formula	symmetry	case	method	remark	E$_{f}$ [eV]
SrAl4O7	C2/c	neutral Al vacancy (site 2 of 2), 24-atom cell, from the pure elements	PBEsol	-	13.11
NbS2Cl2	C2/m	neutral Li interstitial, 30-atom cell, from the pure elements	PBE+D3(BJ)	-	-1.04
Pt$_{2}$CuAl	Pmmm, No. 47	neutral aluminum vacancy (V$_{\mathrm{Al}}$), 32-atom supercell at +1% (100) epitaxial strain ({110} in tetragonal indexing), pure-element chemical potentials	PBE	-	3.03
Ga5P3AsSb	Cm	neutral Ga vacancy (site 5 of 5), 30-atom cell, from the pure elements	r2SCAN	doubtful	2.12
In$_{2}$GaAlO$_{6}$	R3, No. 146	neutral gallium-on-aluminum antisite (Ga$_{\mathrm{Al}}$), vs. pure elements, 40 atoms/cell	PBE	-	2.86
SrCaAsI	Pmm2	neutral Sr vacancy, 32-atom cell, from the pure elements	PET-MAD-S 1.6+D3(BJ) (machine-learned potential)	-	3.04
In$_{2}$Al$_{2}$AsSb$_{3}$	Pm, No. 6	neutral antimony vacancy (V$_{\mathrm{Sb}}$) (site 3 of 6), vs. pure elements, 32 atoms/cell	PBE	-	2.54
ordered In$_{0.75}$Al$_{0.25}$As	Pmm2, No. 25	neutral aluminum-on-indium antisite (Al$_{\mathrm{In}}$) (site 1 of 2), vs. pure elements, 32 atoms/cell	rSCAN	doubtful: it includes the strain energy of another functional's geometry	-0.31
ordered Sn$_{0.25}$Ge$_{0.75}$	P3m1, No. 156	neutral germanium vacancy (V$_{\mathrm{Ge}}$) (site 3 of 6), 32-atom simulation cell, Sn-rich chemical potentials	PBEsol	-	1.17
CuAu-ordered Al$_{0.5}$In$_{0.5}$As	P$\bar{4}$m2, No. 115	neutral arsenic vacancy (V$_{\mathrm{As}}$), +2.4% biaxial strain in the (001) plane of the ordered structure, 32-atom supercell, referenced to the pure elements	MACE-MPA-0+D3(BJ) (machine-learned potential)	-	2.53
MoSeTe	P$\bar{6}$m2, No. 187	neutral tellurium vacancy (V$_{\mathrm{Te}}$), vs. pure elements, 24 atoms/cell	rev-vdW-DF2	-	2.30
magnesia	-	neutral interstitial hydrogen (H$_{\mathrm{i}}$), 32-atom simulation cell, O-rich chemical potentials	PBEsol+D3	doubtful: it includes the strain energy of another functional's geometry	3.64
ordered Zr$_{0.5}$Ti$_{0.5}$N	R$\bar{3}$m, No. 166	neutral zirconium-on-titanium antisite (Zr$_{\mathrm{Ti}}$), vs. pure elements, 28 atoms/cell	PBEsol	-	0.11
Mn$_{2}$OS	R$\bar{3}$m, No. 166	neutral manganese vacancy (V$_{\mathrm{Mn}}$), vs. pure elements, 28 atoms/cell	PBEsol	not the ground state	-0.90
AgHgAsS3	Cc	neutral Ag vacancy, 36-atom cell, from the pure elements	PBEsol	-	0.96
ScTiN$_{2}$	Pmmn, No. 59	neutral nitrogen vacancy (V$_{\mathrm{N}}$) (next to 2 Sc and 4 Ti), vs. pure elements, 32 atoms/cell	PET-OMat-S (machine-learned potential)	-	3.40